Computed values

- pentamolybdenum trisilicide (Mo$_{5}$Si$_{3}$) (space group #140), Si_Mo-V_Mo pair: r2SCAN + transition-state theory with r2SCAN vibrations (remark: this method missed its lab check on diffusion in compounds) base-10 logarithm of the c-axis defect diffusivity in cm²/s at 300 °C -23.9
- Al (space group Fm-3m), Al vacancy: r2SCAN + transition-state theory with r2SCAN vibrations (remark: this method missed its lab check on diffusion in compounds, but not in pure metals) log₁₀ of the defect's own diffusivity (cm²/s, not multiplied by defect concentration) at 300 °C -8.2
- the La vacancy on La-terminated C15 Al2La(331), ideal cut, lowest-energy termination: RPBE + transition-state theory with r2SCAN vibrations (remark: the same calculation in r2SCAN missed its lab check on pure metals' adatoms; this ideal face wouldn't be stable in equilibrium) decimal logarithm of the defect diffusivity in cm²/s for surface migration along [-110] at 300 °C -16.5, log₁₀ δD (surface mass transport, cm³/s, 100 °C, along [-110], stoichiometric) -45.1, log₁₀ δD (surface mass transport, cm³/s, 300 °C, along [-110], stoichiometric) -32.8, log₁₀ δD (surface mass transport, cm³/s, 400 °C, along [-110], stoichiometric) -29.4
- Ta adatom on (11-20)-oriented C40 TaSi$_{2}$ with a mixed Si/Ta outermost layer, ideal surface with the energetically preferred termination: PBEsol + transition-state theory with r2SCAN vibrations (remark: the same calculation in r2SCAN missed its lab check on pure metals' adatoms; a lower path may exist; this ideal face wouldn't be stable in equilibrium) decimal logarithm of the defect diffusivity in cm²/s for surface migration along [001] at 300 °C -33.3, log₁₀ δD (surface mass transport, cm³/s, 100 °C, along [001], stoichiometric) -72.0, log₁₀ δD (surface mass transport, cm³/s, 300 °C, along [001], stoichiometric) -50.1, log₁₀ δD (surface mass transport, cm³/s, 400 °C, along [001], stoichiometric) -44.1
- ZrSi2 (space group Cmcm), Si on Zr's site paired with one Zr vacancy: PBEsol + transition-state theory with r2SCAN vibrations (remark: the same calculation in r2SCAN missed its lab check on diffusion in compounds; a lower path may exist) log10 D$_{d}$ ∥ a (defect diffusivity in cm²/s, T = 300 °C) -29.1
- Co vacancy on Si-terminated fluorite CoSi2(311), ideal surface with the energetically preferred termination: r2SCAN + transition-state theory with r2SCAN vibrations (remark: this method missed its lab check on pure metals' adatoms; the vibrations may not be converged with the k-points; a lower path may exist; a lower form of the defect may exist; may depend on the cell's size; this ideal face wouldn't be stable in equilibrium) decimal logarithm of the defect diffusivity in cm²/s for surface migration along [0-11] at 300 °C -12.5
- Rh vacancy on the Rh/Si-terminated (010) surface of MnP-type RhSi, without surface reconstruction: RPBE + transition-state theory with r2SCAN vibrations (remark: the same calculation in r2SCAN missed its lab check on pure metals' adatoms; a lower path may exist) log10 of the surface-defect hopping diffusivity in cm²/s at 300 °C, transverse to [100] -22.0, common logarithm of the surface mass-transport product δD (cm³/s) across [100] in stoichiometric material at 100 °C -50.3, common logarithm of the surface mass-transport product δD (cm³/s) across [100] in stoichiometric material at 300 °C -35.4, common logarithm of the surface mass-transport product δD (cm³/s) across [100] in stoichiometric material at 400 °C -31.3
- Pd$_{2}$Al$_{3}$ (space group #164), Va$_{\mathrm{Pd}}$: RPBE + transition-state theory with r2SCAN vibrations (remark: the same calculation in r2SCAN missed its lab check on diffusion in compounds) lg D of the defect itself, ⊥ c, 300 °C, D in cm² s⁻¹ -17.4
- Ir_ad on Si-terminated IrSi(011) (MnP prototype), ideal surface with the energetically preferred termination: PBEsol + transition-state theory with r2SCAN vibrations (remark: the same calculation in r2SCAN missed its lab check on pure metals' adatoms; the perfect crystal would probably distort at 0 K; the crystal distorts easily, so it may depend on the cell) log10 of the surface-defect hopping diffusivity in cm²/s at 300 °C, transverse to [100] -15.6
- nickel monosilicide (NiSi) (space group #62), Va$_{\mathrm{Ni}}$: r2SCAN + transition-state theory with r2SCAN vibrations (remark: this method missed its lab check on diffusion in compounds; a lower path may exist) log10 D$_{d}$ ∥ a (defect diffusivity in cm²/s, T = 300 °C) -22.3
- Si adatom on the Si-terminated (021) surface of C49 TiSi$_{2}$, without surface reconstruction: r2SCAN + transition-state theory with r2SCAN vibrations (remark: this method missed its lab check on pure metals' adatoms; another, rearranged cut of this plane is lower; this ideal face wouldn't be stable in equilibrium) decimal logarithm of the defect diffusivity in cm²/s for surface migration along [100] at 300 °C -5.6
- rhodium aluminide (RhAl) (space group #221), Rh$_{\mathrm{i}}$: r2SCAN + transition-state theory with r2SCAN vibrations (remark: this method missed its lab check on diffusion in compounds) log₁₀ of the defect's own diffusivity (cm²/s, not multiplied by defect concentration) at 300 °C -6.8
- Al vacancy on Al/Y-terminated D019 Al3Y(10-10), ideal surface with the energetically preferred termination: r2SCAN + transition-state theory with r2SCAN vibrations (remark: this method missed its lab check on pure metals' adatoms) decimal logarithm of the defect diffusivity in cm²/s for surface migration along [001] at 300 °C -9.2, log₁₀ δD (surface mass transport, cm³/s, 100 °C, along [001], stoichiometric) -37.6, log₁₀ δD (surface mass transport, cm³/s, 300 °C, along [001], stoichiometric) -27.4, log₁₀ δD (surface mass transport, cm³/s, 400 °C, along [001], stoichiometric) -24.6
- the Cu vacancy on Al-terminated C2/m CuAl(11-1), top atoms shifted to the lowest form found in the cut's own cell, cell with β = 125°: PBEsol + transition-state theory with r2SCAN vibrations (remark: the same calculation in r2SCAN missed its lab check on pure metals' adatoms; a lower path may exist; another, rearranged cut of this plane is lower; this form of the face wouldn't be stable in equilibrium) decimal logarithm of the defect diffusivity in cm²/s for surface migration along [1-10] at 300 °C -14.7
- Al adatom on Al-terminated D023 Al3Zr(110), ideal surface with the energetically preferred termination: PBEsol + transition-state theory with r2SCAN vibrations (remark: the same calculation in r2SCAN missed its lab check on pure metals' adatoms) log10 of the surface-defect hopping diffusivity in cm²/s at 300 °C, transverse to [-110] -10.9, common logarithm of the surface mass-transport product δD (cm³/s) across [-110] in stoichiometric material at 100 °C -27.7, common logarithm of the surface mass-transport product δD (cm³/s) across [-110] in stoichiometric material at 300 °C -21.0, common logarithm of the surface mass-transport product δD (cm³/s) across [-110] in stoichiometric material at 400 °C -19.2
- Al vacancy on the Al-terminated C15-Al$_{2}$Lu(111) surface, ideal surface with the energetically preferred termination: PBEsol + transition-state theory with r2SCAN vibrations (remark: the same calculation in r2SCAN missed its lab check on pure metals' adatoms) decimal logarithm of the defect diffusivity in cm²/s at 300 °C -7.5, lg(δD) for surface mass transport, δD in cm³/s, T = 100 °C, stoichiometric crystal -31.3, lg(δD) for surface mass transport, δD in cm³/s, T = 300 °C, stoichiometric crystal -23.4, lg(δD) for surface mass transport, δD in cm³/s, T = 400 °C, stoichiometric crystal -21.3